Simulation summary

HCdOCl (P63mc, No. 186) / DFT (r2SCAN) (remark: doubtful: it includes the strain energy of another functional's geometry) / formation energy -1.27 eV/atom; vs observed: formation enthalpy -119 kcal/mol (298 K)
Ga2AlBN2As2 (Pm), 1 + 1 superlattice / DFT (PBEsol) / formation energy -0.21 eV/atom
SnGeS2Se2 (P3m1, No. 156), 1/1 SL / DFT-LDA / formation energy -0.37 eV/atom
AlPtSr (P-6m2, No. 187) / DFT (r2SCAN) (remark: doubtful: it includes the strain energy of another functional's geometry) / formation energy -0.88 eV/atom
SrSeS (Cmmm, No. 65), 1/1 SL / DFT (r2SCAN) / formation energy -1.49 eV/atom
LiAg3 (P63/mmc) / DFT (PBEsol) / formation energy -0.13 eV/atom
La2Y2SbBi3 (Pmm2, No. 25), 2/2 SL / DFT (PBE) / formation energy -1.04 eV/atom
Hg2Zn2TeSSe2 (R3m), 2 + 2 superlattice / SevenNet-l3i5 (machine-learned potential) / formation energy -0.37 eV/atom
Ti2NbZrGe4 (Pmmm, No. 47), 1/1 SL / rSCAN (remark: doubtful: it includes the strain energy of another functional's geometry) / formation energy -0.46 eV/atom
MoSiC2 (P63mc, No. 186) / DFT (r2SCAN) (remark: doubtful: it includes the strain energy of another functional's geometry) / formation energy 0.23 eV/atom
In2SbBi (R3m, No. 160) / PET-MAD-S 1.6 (machine-learned potential) / formation energy -0.16 eV/atom
PbGeC2 (P63mc, No. 186) / PBE+D3(BJ) / formation energy 1.07 eV/atom
Cu2NiCoTi4 (P21/m, No. 11), 2/2 SL / DFT (PBEsol) (remark: doubtful: it includes the strain energy of another functional's geometry) / formation energy -0.17 eV/atom
h-ScN (P63/mmc) / DFT (PBE) (remark: doubtful: it includes the strain energy of another functional's geometry) / formation energy -1.88 eV/atom; vs observed: ScN (Fm-3m): formation enthalpy -284.5 kJ/mol (single crystal, 298 K)
NbTaSi2C4 (P3m1, No. 156), 1/1 SL / DFT (PBEsol) / formation energy 0.13 eV/atom
AuSn2Sb2 (Aea2), 1 + 1 superlattice / DFT (PBE) / formation energy 0.01 eV/atom